First-principles data

Within r²SCAN+U, CsMgTiF6 [Imma] is found to have a Ti magnetic moment of 0.72 Bohr magnetons.

orthorhombic NiPd4Au intermetallic [No. 47] was studied in DFT (r2SCAN), where its Ni magnetic moment equals 1.21 Bohr magnetons and its Au magnetic moment equals 0.03 Bohr magnetons.

Within r²SCAN+U+rVV10, C14H26MnO20S2 [P-1] is found to have a Mn magnetic moment of 4.29 Bohr magnetons.

Within DFT (r2SCAN), cubic BaSrCa4 intermetallic [No. 216] is found to have a Ba magnetic moment of 0.09 Bohr magnetons and a Sr magnetic moment of -0.09 Bohr magnetons.

rhombohedral Y2ZrFe9 intermetallic [No. 166] was studied in DFT (r2SCAN), where its Y magnetic moment equals -0.49 Bohr magnetons and its Zr magnetic moment equals -0.79 Bohr magnetons.

triclinic AgTi4(PO4)6 [No. 2] was studied in DFT (r2SCAN), where its Ag magnetic moment equals 0.44 Bohr magnetons.

Within DFT (r2SCAN), cubic Mn2NiSi (manganese nickel silicide) [No. 216] is found to have a Ni magnetic moment of 0.20 Bohr magnetons and a Si magnetic moment of 0.04 Bohr magnetons.

Within r²SCAN+U+rVV10, monoclinic Na3Fe2Cl8 (sodium iron chloride) [No. 12] is found to have a Fe magnetic moment of 3.74 Bohr magnetons.

Within r²SCAN+U, trigonal Cs3Li2PuBr8 (cesium lithium plutonium bromide) [No. 164] is found to have a Pu magnetic moment of 4.79 Bohr magnetons.

Within DFT (r2SCAN), trigonal RbAgRuF6 (rubidium silver ruthenium fluoride) [No. 149] is found to have a Ru magnetic moment of 1.19 Bohr magnetons and a F magnetic moment of 0.06 Bohr magnetons.

Within r²SCAN+U, trigonal AgNiAlF6 (silver nickel aluminum fluoride) [No. 163] is found to have a Ni magnetic moment of 1.75 Bohr magnetons and a F magnetic moment of 0.03 Bohr magnetons.

orthorhombic MgCoNi14 intermetallic [No. 38] was studied in DFT (r2SCAN), where its Mg magnetic moment equals -0.05 Bohr magnetons and its Co magnetic moment equals 1.89 Bohr magnetons.

CuCr4GeS8 [F-43m] was studied in DFT (r2SCAN), where its Cu magnetic moment equals -0.06 Bohr magnetons, its Cr magnetic moment equals 2.70 Bohr magnetons and its Ge magnetic moment equals -0.08 Bohr magnetons.

Within DFT (r2SCAN), monoclinic TlMgRu2O8 (thallium magnesium ruthenium oxide) [No. 12] is found to have a Ru magnetic moment of 0.59 Bohr magnetons.

Within DFT (r2SCAN), Ac2MnSbS6 [P21/c] is found to have a Mn magnetic moment of 4.03 Bohr magnetons and a Sb magnetic moment of -0.05 Bohr magnetons.

orthorhombic NiPtCu intermetallic [No. 44] was studied in DFT (r2SCAN), where its Ni magnetic moment equals 0.94 Bohr magnetons, its Pt magnetic moment equals 0.23 Bohr magnetons and its Cu magnetic moment equals 0.04 Bohr magnetons.

rhombohedral CaY3Ni14 intermetallic [No. 160] was studied in DFT (r2SCAN), where its Ca magnetic moment equals -0.04 Bohr magnetons.

hexagonal Ce2In intermetallic [No. 194] was studied in DFT (r2SCAN), where its In magnetic moment equals -0.11 Bohr magnetons.

cubic ScNi5 intermetallic [No. 216] was studied in DFT (r2SCAN), where its Sc magnetic moment equals -0.13 Bohr magnetons.

Within r²SCAN+rVV10, RbAc2US6 [R3] is found to have a U magnetic moment of 1.19 Bohr magnetons.

CrMnFeGe [F-43m] was studied in DFT (r2SCAN), where its Cr magnetic moment equals -2.82 Bohr magnetons, its Mn magnetic moment equals 3.39 Bohr magnetons, its Fe magnetic moment equals 0.65 Bohr magnetons and its Ge magnetic moment equals 0.04 Bohr magnetons.

Within DFT (r2SCAN), cubic Nb3Co3C (niobium cobalt carbide) [No. 227] is found to have a Nb magnetic moment of -0.05 Bohr magnetons.

Tl2Cr2TiSe6 [C2/m] was studied in r²SCAN+rVV10, where its Cr magnetic moment equals 2.90 Bohr magnetons and its Ti magnetic moment equals 0.10 Bohr magnetons.

triclinic CuVF6 (copper vanadium fluoride) [No. 2] was studied in DFT (r2SCAN), where its Cu magnetic moment equals 0.75 Bohr magnetons and its V magnetic moment equals -0.73 Bohr magnetons.

orthorhombic Mo2Fe6P3 (molybdenum iron phosphide) [No. 59] was studied in DFT (r2SCAN), where its Mo magnetic moment equals 0.09 Bohr magnetons.

tetragonal MnFeIr6 intermetallic [No. 123] was studied in DFT (r2SCAN), where its Mn magnetic moment equals -3.47 Bohr magnetons and its Fe magnetic moment equals 3.20 Bohr magnetons.

Within r²SCAN+U, trigonal LaUTiO6 (lanthanum uranium titanium oxide) [No. 163] is found to have a U magnetic moment of 0.90 Bohr magnetons.

monoclinic YbTi(PO4)2 [No. 12] was studied in r²SCAN+U, where its Yb magnetic moment equals 0.61 Bohr magnetons and its Ti magnetic moment equals -0.45 Bohr magnetons.

Within DFT (r2SCAN), Ti2TaSb [P4/mmm] is found to have a Ti magnetic moment of 0.12 Bohr magnetons.

Within DFT (r2SCAN), hexagonal La10Ge3Sb3 [No. 189] is found to have a Ge magnetic moment of -0.07 Bohr magnetons.

tetragonal MnRuZn2 intermetallic [No. 123] was studied in DFT (r2SCAN), where its Mn magnetic moment equals 3.83 Bohr magnetons and its Ru magnetic moment equals 0.66 Bohr magnetons.

Within r²SCAN+U, monoclinic MgCrF4 (magnesium chromium fluoride) [No. 15] is found to have a Cr magnetic moment of 3.11 Bohr magnetons.